Calculated properties

We ran ωB97M-V/SMD//B3LYP-D4 on the aqueous cleavage of the Sn-O bond of Sn(CH3)(OH)2-OSn(OH)2CH3 (a cluster model of a tin-oxo resist) by F⁻ (3 additional explicit water molecules, 1 M etchant, pathway in which the metal first binds the incoming group) (remark: this method missed its lab check; the change with temperature is unreliable; the metal has fewer neighbors than in many solids, so may react far more easily than its film; the metal may hold too few waters; ωB97M-V's barriers on metals are below measured ones; forms with a further bridge, which can be much lower, were left out) and found that its Δ‡G at 80 °C (greatest increase from the reactants or any preceding local minimum) is 30.1 kJ/mol and its log10 of the reaction rate per bond in 1/s from the Eyring equation at 80 °C with 1 M etchant is 8.4. When the gas-phase protolysis SiHCl(CH3)2 + H2 → SiH2ClCH3 + CH4 is calculated with transition-state theory with Eckart tunneling on PW6B95-D3(BJ)//ωB97X-D3(BJ) (remark: the same calculation in ωB97M-V missed its lab check on rates), the log₁₀[k∞(100 °C)/(cm³ molec⁻¹ s⁻¹)] is -50.4, the log₁₀[k∞(200 °C)/(cm³ molec⁻¹ s⁻¹)] is -42.4, the log₁₀[k∞(300 °C)/(cm³ molec⁻¹ s⁻¹)] is -37.2 and the log₁₀[k∞(400 °C)/(cm³ molec⁻¹ s⁻¹)] is -33.5. When an O vacancy close to the SiO2/Al0.25Ga0.75N interface for the two polar orientations of Al0.25Ga0.75N (3.0 Å into the amorphous SiO2 from interface 1, the metal face, (0001), of Al0.25Ga0.75N against SiO2, total charge 0, reaction: Si-Si + a free H atom → Si• + H-Si, or a bridge of H) is calculated with HISS (remark: one path at one site in one model; not checked against measurements), the forward barrier height is 0.23 eV, the backward barrier is 0.82 eV and the energy of reaction (final minus initial state) is -0.58 eV. When wurtzite AlN alloyed with Ca and Si at 16.7% and 16.7% of the cation sites, respectively ((0001) film under -2% biaxial strain, one quasirandom Al32Ca8Si8N48 supercell, lowest of the unconstrained polarization-reversal paths found, 48 f.u. reversed) is calculated with r2SCAN+rVV10 (remark: not checked against measurements), the polarization switching barrier is 67.0 meV per formula unit. We ran r2SCAN+rVV10 on a bilayer of WSSe (Se-W-S from the bottom) on WSSe (S-W-Se from the bottom) sliding from AbA BcB to AbA CaC stacking (under a vertical pressure of 4 GPa, sites lettered from the bottom, anions in capitals) (remark: not checked against measurements) and found that its lattice const. (fixed to the 1L value) is 3.237 Å, its magnitude of the electrostatic potential drop across a lone WSSe layer on this lattice is 0.716 V, its change in the electrostatic potential offset (upper vacuum plateau minus lower) is 152.5 mV, its switchable vertical polarization in 2D (half the absolute difference in areal dipole density between the two states) is 0.675 pC/m, its sliding barrier ΔE is 33.88 meV per unit cell and its barrier height per unit area along the sliding path is 3.734 meV/Å^2. We ran HSE06 on the point defect Br_O in monoclinic HfO2 (space group P2_1/c) (charge +2, spin 1/2, on the O site with 3 Hf at a mean 2.08 Å, about C1 symmetry, nucleus: Br with 2 O at 2.34 to 2.55 Å and 4 Hf at 2.52 to 3.00 Å, part of the defect, 2.34 Å from the atom with the most spin) (remark: this charge is never the stable one; the isotropic part lacks core polarization) and found that its a_iso for bromine-79 is 194 MHz and its anisotropic ⁷⁹Br hyperfine constant b (A∥ = a + 2b) is 300 MHz. We ran HSE06 on copper on the gallium site with added hydrogen near the interface of a-SiO2 on a-InGaZnO4 (2.8 Å from interface 1 on the amorphous InGaZnO4 side) (remark: one site in one model; includes a wider rearrangement of the stack; not checked against measurements) and found that its energy required to remove the H atom to a free neutral atom at fixed defect charge -1 is 2.78 eV, its detachment energy of hydrogen as a free atom when the Fermi level lies at midgap of amorphous InGaZnO4 is 4.39 eV and its Eb(H) at EF = EC of a-InGaZnO4 (vs. free H atom, Eb > 0 means bound) is 3.08 eV. When an O atom (bonded to 3 Ga at 1.84 to 2.13 Å) in Ga2O3 in the amorphous state (pristine, quenched model 5) is calculated with LAK on r2SCAN geometries (remark: such values missed their lab check; a learned potential made the glass), the electric quadrupole coupling constant C_Q of the O-17 nucleus is 6.04 MHz.